RPBE gives InAlSb$_{2}$ (space group Pmm2, orthorhombic) a cell volume per atom of 27.2 Å3/atom.
GGA-PBEsol gives YBiAlN$_{3}$ (space group Imm2, orthorhombic) (under 4 GPa) an a-axis length of 3.218 Å, a length of lattice vector b of 4.810 Å, a unit-cell parameter c of 10.00 Å, a density of 7.872 g/cm^3, a mean nearest-neighbour (NN) spacing of 2.184 Å and a ⟨d$_{NN}$⟩ (Bi site, 6-fold coordination) of 2.475 Å.
r2SCAN+rVV10 predicts that Pb$_{2}$NbZrO$_{6}$ (space group Fm$\bar{3}$m, cubic) (ε_[110] = +0.5%, uniaxial) has a density of electronic states g(E) within roughly 0.2 eV on either side of the Fermi level of 0.387 states/eV per atom, an energy difference ΔE with respect to the unstrained lattice of 0.110 meV/atom and a σ$_{uniaxial}$ (tensile > 0) of 0.368 GPa.
MACE-MPA-0 (machine-learned potential) gives MgInAlO$_{4}$ (space group R3m, rhombohedral) (ε_[1$\bar{1}$00] = -1%, uniaxial) an energy difference ΔE with respect to the unstrained lattice of 0.580 meV/atom and a σ$_{uniaxial}$ (tensile > 0) of -1.604 GPa.